{"formula": "CsLaZnTe3", "sg": "Cmcm, #63", "xc": "HSE06 + spin-orbit coupling", "intrinsic conductivity per unit relaxation time (σ/τ) at T = 900 K [×10¹⁸ per Ω m s]": 1.9e-05}
{"formula": "Pu2HCl8", "sg": "P-1, #2", "xc": "r2SCAN+rVV10", "magnitude of the Pu spin magnetic moment with spin-orbit coupling [μ_B]": 4.13, "total spin moment M_spin with spin–orbit coupling (SOC) [μB per formula unit]": 8.69}
{"formula": "Y2Pd3Al9", "sg": "C2/c", "xc": "r2SCAN", "universal elastic anisotropy index": 0.03}
{"formula": "Sr2Bi2O2Se3", "sg": "C2/m, #12", "case": "Eu substituting for Bi, at the chemical potential limit most favorable to the defect", "xc": "r2SCAN with HSE06 band edges", "formation energy with the Fermi level at midgap [eV]": 0.59}
{"formula": "FeRu4Ir4", "sg": "I4/mmm, #139", "xc": "r2SCAN + spin-orbit coupling", "Ir orbital magnetic moment (spin quantization axis along c) [μ_B]": 0.014, "Fe orbital moment for magnetization along [110] [μ_B]": 0.099, "Ru orbital moment for magnetization along [110] [μ_B]": 0.009, "Ir orbital moment for magnetization along [110] [μ_B]": 0.010}
{"formula": "Rb2SnBr3Cl", "sg": "Immm, #71", "xc": "r2SCAN+rVV10 shifted to the HSE06 gap", "direct absorption onset at α = 10 μm⁻¹ [eV]": 2.14}
{"formula": "Fm-3m Li2S(110) on Pnma GdScO3(001)", "xc": "r2SCAN+rVV10", "interface dipole barrier [eV]": 0.86}
{"formula": "I-42d CuGaS2(110) deposited on Fd-3m Si(110)", "xc": "r2SCAN+rVV10", "remark": "not checked against measurements", "valence band offset E_v(CuGaS2) − E_v(Si) [eV]": -0.27, "conduction band offset E_c(CuGaS2) − E_c(Si) [eV]": 0.27}
{"formula": "SbO2", "sg": "Pna21", "xc": "r2SCAN", "Sb root mean square displacement (1D RMSD) at 0 K [Å]": 0.031, "O root mean square displacement (1D RMSD) at 0 K [Å]": 0.056}
{"formula": "Ca8IrPt2", "sg": "Cm, #8", "xc": "r2SCAN", "V_zz(Ir) [×10²¹ V/m²]": -6.44, "(V_xx − V_yy)/V_zz at the Ir site": 0.97, "magnitude of the Ir quadrupole coupling constant [MHz]": 127, "highest NQR transition frequency for Ir [MHz]": 72.7, "V_zz(Pt) [×10²¹ V/m²]": -14.8, "(V_xx − V_yy)/V_zz at the Pt site": 0.29}
{"formula": "VCuAu2", "sg": "P4/mmm, #123", "case": "197Au Mössbauer effect", "xc": "r2SCAN", "quadrupolar splitting for Au [mm/s]": -0.54, "V_zz(Au) [×10²¹ V/m²]": -5.06, "(V_xx − V_yy)/V_zz at the Au site": 0.00}
{"formula": "Hg2AuInS4", "sg": "I-42m, #121", "xc": "r2SCAN+rVV10", "magnitude of the Au quadrupole coupling constant [MHz]": 57.1, "highest NQR transition frequency for Au [MHz]": 28.6}